Calculated properties

alpha-quartz SiO2 in P3221, C on Si's site next to Hf on Si's site, charge 0, C1 symmetry, local vibrational mode: the 3rd highest of 5, in a phonon gap | r2SCAN (remark: its lab check passed, but had no case like this; the structure may be metastable in r2SCAN) | harm. freq. 964 1/cm | harmonic frequency with ¹³C substituted for ¹²C at the defect C atom 950 1/cm
diamond cubic Si, complex of oxygen in an interstitial position and oxygen in an interstitial position, charge 0, Cs symmetry, local vibrational mode: the 3rd highest of 4 | r2SCAN | harm. freq. 696 1/cm | vibrational wavenumber in the harmonic approximation using a cell with 64 sites and a single k point 711 1/cm | ω_harm (¹⁸O substituted for ¹⁶O at both defect O atoms) 685 1/cm
β-Si3N4, carbon incorporated on the silicon sublattice, charge +1, Cs symmetry, local vibrational mode: the 2nd highest of 2 | PBEsol at r2SCAN's lattice | harm. freq. 1205 1/cm